According to HSE, AgGaSTe in I2<sub>1</sub>2<sub>1</sub>2<sub>1</sub>, no. 24 has an E<sub>f</sub> of -0.48 eV/atom.
According to PET-OMat-S (machine-learned potential), CsKRb2Mg4Sb4 in I4mm has an E<sub>f</sub> of -0.57 eV/atom.
According to rev-vdW-DF2, HfAgSi in P-6m2, no. 187 has an E<sub>f</sub> of -0.24 eV/atom.
At the GGA-PBEsol level, spinel Zr<sub>3</sub>N<sub>4</sub> shows an E<sub>f</sub> of -1.62 eV/atom.
At the RPA@r2SCAN level, Ga<sub>3</sub>SiCN<sub>3</sub> in Pm, no. 6 shows an E<sub>f</sub> of -0.59 eV/atom.
According to GGA-PBEsol, Lu<sub>3</sub>ScZn<sub>2</sub>In<sub>2</sub> in I4mm, no. 107 has an E<sub>f</sub> of -0.41 eV/atom.
At the rev-vdW-DF2 level, Ir<sub>2</sub>CdAl in P4/mmm, no. 123 shows an E<sub>f</sub> of -0.29 eV/atom.
At the r2SCAN+rVV10 level, ScSiTe<sub>3</sub> in P-31m, no. 162 shows an E<sub>f</sub> of -0.81 eV/atom.
According to DFT-LDA, MgZn<sub>2</sub>O<sub>3</sub> in P-3m1, no. 164 (remark: doubtful: it includes the strain energy of another functional's geometry) has an E<sub>f</sub> of -2.07 eV/atom.
According to r2SCAN+D3(BJ), Cu<sub>2</sub>MgSiO<sub>4</sub> in C2/m, no. 12 has an E<sub>f</sub> of -2.01 eV/atom.
According to r²SCAN, Ni<sub>3</sub>PtAl<sub>4</sub> in Pmmm, no. 47 has an E<sub>f</sub> of -0.74 eV/atom.
At the OFR2 level, InAl<sub>2</sub>P<sub>2</sub>Sb in P3m1, no. 156 shows an E<sub>f</sub> of -0.33 eV/atom.
At the GAM level, Hg<sub>3</sub>ZnSeTe<sub>3</sub> in Pmm2, no. 25 shows an E<sub>f</sub> of -0.12 eV/atom.
According to r²SCAN, Mg6CuGa in I4/mmm has an E<sub>f</sub> of -0.03 eV/atom.
At the r2SCAN+SOC level, Ta<sub>4</sub>CuAl<sub>3</sub> in P3m1, no. 156 shows an E<sub>f</sub> of 0.02 eV/atom.
At the HSE level, YNiAgZn in R3m, no. 160 shows an E<sub>f</sub> of -0.26 eV/atom.
According to GGA-PBEsol, Mg<sub>2</sub>CaBN<sub>3</sub> in P6<sub>3</sub>/mmc, no. 194 has an E<sub>f</sub> of -0.88 eV/atom.
According to vdW-DF-C09, SrSnO<sub>3</sub> in Imma, no. 74 has an E<sub>f</sub> of -2.58 eV/atom.
According to MS2, TiCu<sub>2</sub>Al in P4mm, no. 99 (remark: doubtful: it includes the strain energy of another functional's geometry) has an E<sub>f</sub> of -0.20 eV/atom.
At the rev-vdW-DF2 level, AgPbAsO<sub>4</sub> in P-1, no. 2 (remark: doubtful: it includes the strain energy of another functional's geometry) shows an E<sub>f</sub> of -1.17 eV/atom.
According to r2SCAN+D3(BJ), BaHgF<sub>4</sub> in P4/mmm, no. 123 has an E<sub>f</sub> of -2.89 eV/atom.
According to GGA-PBEsol, BeZnTe<sub>2</sub> in Pmc2<sub>1</sub>, no. 26 has an E<sub>f</sub> of -0.36 eV/atom.
At the r2SCAN+D3(BJ) level, BaSb2O4 in R-3m shows an E<sub>f</sub> of -1.78 eV/atom.
At the RPA@PBEsol level, CrIr5 in P-62m (remark: doubtful: it includes the strain energy of another functional's geometry) shows an E<sub>f</sub> of -0.14 eV/atom.